CuAg3Br2Cl6 (Cm) was studied in rev-vdW-DF2 (remark: doubtful: the cells may be in different spin or electronic states, so their differences needn't come from the stated change), where its energy of mixing from Ag2BrCl3 and Cu2BrCl3 in the Pm structure equals -1.113 meV/atom.